DFT results

Ba2LuO3Br (P4/nmm) | PBEsol+D3(BJ) | hole effective mass (harmonic mean over directions): 1.394 m_0
MgHgZnSe3 (Pmm2, orthorhombic) | LDA | hole effective mass (harmonic mean over directions): 0.155 m_0
LiSiNO (Pmmn, orthorhombic) | r2SCAN (remark: doubtful) | hole effective mass (harmonic mean over directions): 0.699 m_0
Ga4GeSb2Te (I-42m) | r2SCAN | hole effective mass (harmonic mean over directions): 0.074 m_0
MgHg4S4Se (R3m) | EV93 | hole effective mass (harmonic mean over directions): 0.181 m_0
Al3AsSb2 (P3m1, trigonal) | BLYP (remark: doubtful: the gap is so narrow that the bands may be inverted) | hole effective mass (harmonic mean over directions): 0.134 m_0
LiTaRuGe (F-43m, cubic) | PBEsol | hole effective mass (harmonic mean over directions): 0.593 m_0 | VRH shear modulus G: 87.18 GPa | isotropic Young's modulus in the Voigt–Reuss–Hill (VRH) scheme: 227.0 GPa | single-crystal elastic constant C11: 257.6 GPa | single-crystal elastic constant C12: 157.3 GPa
LuNbO4 (Cmc2_1, orthorhombic) | r²SCAN+D3(BJ)-ATM | hole effective mass (harmonic mean over directions): 1.893 m_0
Bi2STeI2 (P3m1, trigonal) | LDA | hole effective mass (harmonic mean over directions): 0.832 m_0 | VRH shear modulus G: 13.00 GPa | isotropic Young's modulus in the Voigt–Reuss–Hill (VRH) scheme: 33.35 GPa | single-crystal elastic constant C11: 54.56 GPa | single-crystal elastic constant C12: 22.39 GPa
InGaAl2P2Sb2 (Pm, monoclinic) | MGGAC | hole effective mass (harmonic mean over directions): 0.316 m_0
LiRbHgTe (F-43m, cubic) | PBEsol | hole effective mass (harmonic mean over directions): 0.544 m_0 | 50th-percentile optical transition energy: 2.873 eV
MgCdZnS3 (P3m1, trigonal) | PBEsol | hole effective mass (harmonic mean over directions): 0.441 m_0 | VRH shear modulus G: 20.77 GPa | isotropic Young's modulus in the Voigt–Reuss–Hill (VRH) scheme: 56.26 GPa | single-crystal elastic constant C11: 96.56 GPa | single-crystal elastic constant C12: 47.70 GPa
Sr5MgN2Sb2 (I4/mmm, tetragonal) | r2SCAN | hole effective mass (harmonic mean over directions): 0.200 m_0
InGaScP3 (P6_3mc, hexagonal) | GAM | hole effective mass (harmonic mean over directions): 0.423 m_0
CdZn7S5Se3 (P3m1, trigonal) | N12 | hole effective mass (harmonic mean over directions): 0.450 m_0
CsGeSbI6 (P312, trigonal) | r2SCAN (remark: doubtful) | hole effective mass (harmonic mean over directions): 7.438 m_0